Computed values

| Crystal | Space group | Case | Theory | Result |
|---|---|---|---|---|
| ZnSnO<sub>2</sub> | P4mm, tetragonal | - | HSE06@PBE | calculated bandgap 2.3 eV |
| BaReO<sub>3</sub> | Pm-3m, cubic | (111) biaxial strain, ε = +1.5% | MACE-MPA-0 (machine-learned potential) | volume per atom 14 Å³ per atom |